DFT results

Crystal  Symmetry  System  Method  Electronic DOS in a window of about ±0.4 eV centered on the Fermi energy [states/eV per atom]  Degree of spin polarisation around E_F [%]  Total magnetic moment per cell [μB]  Largest on-site spin moment [μB]
Co2Pd7Ni5  P3m1  Au_Ni center (site 5 of 5), dopant: Au, 20%  HSE  0.479  -45.86  10.53  2.277